Calculated properties

## Pt2CuZn (I4/mmm)
DFT (PBEsol) results
bulk modulus: 214 GPa

## Ba2BiTaO6 (C2/m)
DFT (PBEsol) results
bulk modulus: 135 GPa

## MgCdZn3O5 (R3m)
PET-OMat-S+D3(BJ) (machine-learned potential) results
bulk modulus: 121 GPa

## B2 MgSc
DFT (PBEsol) results
bulk modulus: 52 GPa

## CdSnSe (P3m1)
hybrid DFT (HSE06) results
bulk modulus: 41 GPa

## Cd8S6TeSe (Pm)
Stillinger-Weber (force field) results
bulk modulus: 57 GPa

## CoAl4 (R-3m)
EAM (force field) results
bulk modulus: 79 GPa

## anti-K2NiF4-type Ca4P2O
PET-OMAD-S (machine-learned potential) results
bulk modulus: 64 GPa

## CdCu2SiSe4 (I-42m)
MACE-MPA-0 (machine-learned potential) results
bulk modulus: 58 GPa

## Ca2PtO4 (Cmmm)
MACE-MPA-0 (machine-learned potential) results
bulk modulus: 97 GPa

## Ca8Cd3Ag (P422)
PET-MAD-S 1.6 (machine-learned potential) results
bulk modulus: 26 GPa

## HfAg2 (P4/nmm)
DFT (r2SCAN) results
bulk modulus: 111 GPa

## MgY3N (Pmmm)
PET-OMat-S (machine-learned potential) results
bulk modulus: 56 GPa

## YTi2Rh3 (P4/mmm)
DFT (PBEsol) results
bulk modulus: 161 GPa

## NaLiSe (P4/nmm)
DFT (LDA) results
bulk modulus: 36 GPa

## MoPtGe (P21/m)
PET-OMat-S (machine-learned potential) results
bulk modulus: 175 GPa

## ordered Ga0.25Al0.75Sb (Cm)
DFT (PBEsol) results
bulk modulus: 53 GPa

## Cd2GaPN4 (Pmn21)
PET-OMat-S (machine-learned potential) results
bulk modulus: 144 GPa

## Cd2Zn2SSe3 (Amm2)
PET-MAD-S 1.6 (machine-learned potential) results
bulk modulus: 57 GPa

## Pt5Ge (C2/m)
MACE-MPA-0 (machine-learned potential) results
bulk modulus: 216 GPa

## Cu2HgGeS3Se (Cm)
PET-MAD-S 1.6 (machine-learned potential) results
bulk modulus: 66 GPa

## LaCo2SnSi (I4mm)
DFT (PBEsol) results
bulk modulus: 114 GPa

## TaMoN2 (Pmm2)
MACE-MPA-0 (machine-learned potential) results
bulk modulus: 418 GPa

## Ta2V2C3 (R3m)
PET-MAD-S 1.6 (machine-learned potential) results
bulk modulus: 242 GPa